Simulation summary

| formula | symmetry | case | measured | method | remark | result |
|---|---|---|---|---|---|---|
| PdZr2Si2 | No. 71 | pressure: 1.5 GPa | - | optB88-vdW | - | density of states within about 0.2 eV of the Fermi energy 0.670 states/eV per atom |
| In5PdY3 | No. 189 | +1.5% strain along [1-100], no Poisson relaxation | - | HISS | - | density of states within about 0.2 eV of the Fermi energy 0.240 states/eV per atom; energy difference ΔE with respect to the unstrained lattice 2.245 meV atom⁻¹; axial stress under uniaxial loading (tensile positive) 1.972 GPa |
| Zn2CaAs2 | No. 129 | - | - | r²SCAN+rVV10 | doubtful | density of states within about 0.2 eV of the Fermi energy 0.233 states/eV per atom |
| AuRbF4 | No. 123 | - | - | LDA | - | density of states within about 0.2 eV of the Fermi energy 0.158 states/eV per atom |
| CoRh5 | No. 164 | (0001) plane strained biaxially by +1%, remaining dimensions unchanged | - | HSE06 | - | density of states within about 0.2 eV of the Fermi energy 0.735 states/eV per atom; degree of spin polarisation around EF -11.93 %; largest atomic spin magnetic moment 2.333 μ_B |
| BiPd6Ta | No. 123 | - | - | r2SCAN | - | density of states within about 0.2 eV of the Fermi energy 0.620 states/eV per atom |
| B2 MnPd | Pm-3m | +2.4% biaxial strain in the (001) plane, other dimensions held | unstrained MnPd (P4/mmm): ordered moment 4.4 μB (for Mn, neutron diffraction) | HSE06 | not the ground state | density of states within about 0.2 eV of the Fermi energy 0.314 states/eV per atom; degree of spin polarisation around EF -10.70 %; largest atomic spin magnetic moment 4.522 μ_B; mean in-plane stress (negative in compression) 4.582 GPa |
| NbW2Ge2Si4 | Fmm2 | -2.25% uniaxial strain along [010] | - | HSE12+SOC | - | density of states within about 0.2 eV of the Fermi energy 0.220 states/eV per atom |
| Ni7Rh3 | No. 12 | +2% (100) biaxial strain | - | vdW-DF-cx | - | density of states within about 0.2 eV of the Fermi energy 1.711 states/eV per atom; degree of spin polarisation around EF -36.64 %; largest atomic spin magnetic moment 0.688 μ_B |
| Au2Nb3 | No. 139 | -0.5% (001) biaxial strain | - | r2SCAN | - | density of states within about 0.2 eV of the Fermi energy 0.654 states/eV per atom; energy difference ΔE with respect to the unstrained lattice 0.876 meV atom⁻¹; mean in-plane stress (negative in compression) -1.437 GPa |
| NbW | Amm2 | -0.8% uniaxial strain along [001] | - | r2SCAN | - | density of states within about 0.2 eV of the Fermi energy 0.649 states/eV per atom; energy difference ΔE with respect to the unstrained lattice 0.464 meV atom⁻¹; axial stress under uniaxial loading (tensile positive) -1.212 GPa |
| Al2CoTi2 | No. 160 | - | - | LDA | - | density of states within about 0.2 eV of the Fermi energy 0.993 states/eV per atom; degree of spin polarisation around EF -3.37 %; largest atomic spin magnetic moment 0.153 μ_B |